| crystal | space group | case | method | remark | result |
|---|---|---|---|---|---|
| tetragonal rutile SnO$_2$ | - | $\mathrm{Ta_{Sn}}$–$\mathrm{Ga_{Sn}}$, charge +1, spin 1/2, about Cs symmetry, nucleus: Sn with 6 O at 2.03 to 2.21 Å, 2.21 Å from the atom with the most spin | r2SCAN on HSE06 geometries | - | net spin on the atom (in its Voronoi cell) -0.007 electrons |
| GaN | - | $\mathrm{F_{N}}$–$\mathrm{F_{N}}$, charge +1, spin 1/2, about C1 symmetry, nucleus: Ga with 3 N at 1.97 to 1.99 Å and 1 Ga at 2.51 Å, 3.13 Å from the atom with the most spin | DD-PBE0 on HSE06 geometries | this charge is never the stable one | net spin on the atom (in its Voronoi cell) 0.052 electrons |
| bixbyite In2O3 | Ia-3 | C on O's site next to Sn on In's site, charge 0, spin 1/2, on the In site with 6 O at a mean 2.18 Å, about C1 symmetry, nucleus: Sn with 5 O at 2.09 to 2.16 Å and 1 C at 2.12 Å, part of the defect, 2.12 Å from the atom with the most spin | hybrid DFT (HSE06) | - | net spin on the atom (in its Voronoi cell) -0.001 electrons; net s spin on the atom (in its PAW sphere) -0.011 electrons; net p spin on the atom (in its PAW sphere) -0.004 electrons; net d spin on the atom (in its PAW sphere) 0.005 electrons; net f spin on the atom (in its PAW sphere) 0.004 electrons |
| Si | - | $\mathrm{Ni_{i}}$–$\mathrm{Sn_{Si}}$, charge +1, spin 1/2, about Cs symmetry, nucleus: Si with 3 Si at 2.34 to 2.36 Å, 1 Ni at 2.38 Å and 1 Sn at 2.66 Å, 2.38 Å from the atom with the most spin, mean of 2 alike | PBEsol on HSE06 geometries | sensitive to the k-mesh | net spin on the atom (in its Voronoi cell) 0.026 electrons |
| cubic Y2O3 | Ia-3 | Ge on Y's site next to interstitial H, charge -1, spin 1/2, on the Y site with 6 O at a mean 2.28 Å, about C1 symmetry, nucleus: Y with 6 O at 2.13 to 2.37 Å, 3.42 Å from the atom with the most spin | PBEsol on HSE06 geometries | this charge is never the stable one | net spin on the atom (in its Voronoi cell) 0.041 electrons |
| HfZrO4 | Pc | F on O's site next to W on Hf's site, polar orthorhombic phase, Hf and Zr in alternate (001) planes, charge -1, spin 1, on the O site with 2 Hf and 1 Zr at a mean 2.11 Å, about C1 symmetry, nucleus: Hf with 7 O at 2.06 to 2.21 Å, 3.18 Å from the atom with the most spin | r2SCAN on HSE06 geometries | - | net spin on the atom (in its Voronoi cell) 0.036 electrons |
| hexagonal La$_2$O$_3$ | P$\bar{3}$m1, #164 | $\mathrm{Cu_{La}}$, charge +2, spin 1, about C1 symmetry, nucleus: Cu with 4 O at 1.84 to 1.88 Å and 2 La at 3.21 to 3.22 Å, part of the defect, 3.66 Å from the atom with the most spin | r2SCAN on HSE06 geometries | a lower, rearranged state exists | net spin on the atom (in its Voronoi cell) 0.003 electrons |
| zinc-blende SiGe | F-43m | interstitial Co, an ordered alloy, charge +1, spin 1, about Td symmetry, nucleus: Si with 4 Ge at 2.40 to 2.44 Å and 1 Co at 2.45 Å, 2.45 Å from the atom with the most spin, mean of 4 alike | DD-PBE0 on HSE06 geometries | - | net spin on the atom (in its Voronoi cell) 0.033 electrons |
| 3C-SiC | - | $\mathrm{Ni_{Si}}$, 3C polytype, charge 0, spin 1, about Cs symmetry, nucleus: Si with 4 C at 1.88 to 1.90 Å, 3.09 Å from the atom with the most spin | PBEsol on HSE06 geometries | - | net spin on the atom (in its Voronoi cell) 0.007 electrons |
| rutile (TiO$_2$) | - | $\mathrm{Pd_{Ti}}$, charge -2, spin 1, about D2h symmetry, nucleus: Pd with 6 O at 2.10 to 2.16 Å, part of the defect and with the most spin | hybrid DFT (HSE06) | - | net spin on the atom (in its Voronoi cell) 1.354 electrons; net p spin on the atom (in its PAW sphere) -0.003 electrons; net d spin on the atom (in its PAW sphere) 1.355 electrons |
| hafnon (HfSiO$_4$) | - | $\mathrm{Co_{Hf}}$, charge 0, spin 5/2, about Cs symmetry, nucleus: Si with 4 O at 1.58 to 1.66 Å, 3.3 Å from the atom with the most spin | r2SCAN on HSE06 geometries | - | net spin on the atom (in its Voronoi cell) -0.011 electrons |
| monoclinic HfO$_2$ | P2$_1$/c, #14 | $\mathrm{Ti_{Hf}}$–$\mathrm{S_{O}}$, charge +1, spin 1/2, on the O site with 3 Hf at a mean 2.08 Å, about C1 symmetry, nucleus: Hf with 6 O at 2.03 to 2.21 Å and 1 S at 2.87 Å, 2.87 Å from the atom with the most spin | r2SCAN on HSE06 geometries | this charge is never the stable one | net spin on the atom (in its Voronoi cell) 0.035 electrons |
| InGaZnO$_4$ | P2/m, #10 | $\mathrm{F_{i}}$, Ga and Zn ordered in rows, charge +2, spin 3/2, about Cs symmetry, nucleus: In with 6 O at 2.14 to 2.25 Å, 7.38 Å from the atom with the most spin, mean of 2 alike | hybrid DFT (HSE06) | - | net spin on the atom (in its Voronoi cell) -0.001 electrons |
| beta-Si3N4 | P63/m | Hg on Si's site, charge -1, spin 1/2, about Cs symmetry, nucleus: Si with 4 N at 1.69 to 1.73 Å, 1.69 Å from the atom with the most spin | DD-PBE0 on HSE06 geometries | - | net spin on the atom (in its Voronoi cell) 0.006 electrons |
| InP | - | $\mathrm{V_{P}}$–$\mathrm{N_{P}}$, charge 0, spin 1/2, about C1 symmetry, nucleus: P with 4 In at 2.54 to 2.63 Å, 6.3 Å from the atom with the most spin | r2SCAN on HSE06 geometries | this charge is never the stable one | net spin on the atom (in its Voronoi cell) 0.011 electrons |
| α-Al2O3 | R-3c | C on O's site next to Zn on Al's site, charge -1, spin 1, about C1 symmetry, nucleus: C with 3 Al at 1.91 to 2.07 Å and 1 Zn at 2.14 Å, part of the defect and with the most spin | r2SCAN on HSE06 geometries | - | net spin on the atom (in its Voronoi cell) 1.401 electrons |
| zinc-blende GaAs | F-43m | As on Ga's site next to a vacancy of Ga, charge -2, spin 1/2, about Cs symmetry, nucleus: Ga with 4 As at 2.45 to 2.46 Å, 6.11 Å from the atom with the most spin, mean of 2 alike | PBEsol on HSE06 geometries | - | net spin on the atom (in its Voronoi cell) 0.009 electrons |
| monoclinic ZrO2 | P21/c | Mo on Zr's site, charge 0, spin 1, about C1 symmetry, nucleus: Mo with 7 O at 2.02 to 2.21 Å, part of the defect and with the most spin | hybrid DFT (HSE06) | - | net spin on the atom (in its Voronoi cell) 1.633 electrons; net s spin on the atom (in its PAW sphere) 0.006 electrons; net p spin on the atom (in its PAW sphere) 0.001 electrons; net d spin on the atom (in its PAW sphere) 1.482 electrons; net f spin on the atom (in its PAW sphere) 0.001 electrons |
| Si2N2O | Cmc21 | Cr on Si's site, charge +1, spin 1/2, about C1 symmetry, nucleus: Si with 1 O at 1.61 Å and 3 N at 1.71 to 1.77 Å, 3.02 Å from the atom with the most spin | DD-PBE0 on HSE06 geometries | - | net spin on the atom (in its Voronoi cell) 0.007 electrons |